First-principles data

## Y2S3 in Fddd, on the lattice of Sc2S3
DFT-r2SCAN results
onset energy of strong light absorption (abs. coeff. 10/μm): 2.392 eV
spectral reflectance at 589 nm: 27.01 %
optical constant n at 589 nm: 3.163
optical constant k at λ = 589 nm: 0.041
optical constant n at 193 nm: 2.482
optical constant k at λ = 193 nm: 1.396
lab value: unstrained Y2S3 (P21/m): refractive index = 2.61 (at 589 nm, only one index listed)

## K2Li2TiSe4 in C222
DFT-PBEsol results
onset energy of strong light absorption (abs. coeff. 10/μm): 2.447 eV
spectral reflectance at 589 nm: 23.06 %
optical constant n at 589 nm: 2.842
optical constant k at λ = 589 nm: 0.122
optical constant n at 193 nm: 1.965
optical constant k at λ = 193 nm: 1.274

## tetragonal AgH$_{4}$WNS$_{4}$ in I$\bar{4}$, No. 82
HSE06+D3 results
onset energy of strong light absorption (abs. coeff. 10/μm): 2.876 eV
spectral reflectance at 589 nm: 18.78 %
optical constant n at 589 nm: 2.529
optical constant k at λ = 589 nm: 0.000
optical constant n at 193 nm: 2.159
optical constant k at λ = 193 nm: 1.270

## orthorhombic Zr$_{2}$N$_{2}$Te in Immm, No. 71
SOGGA11 results
onset energy of strong light absorption (abs. coeff. 10/μm): 2.299 eV
spectral reflectance at 589 nm: 35.22 %
optical constant n at 589 nm: 3.914
optical constant k at λ = 589 nm: 0.140
optical constant n at 193 nm: 2.162
optical constant k at λ = 193 nm: 1.564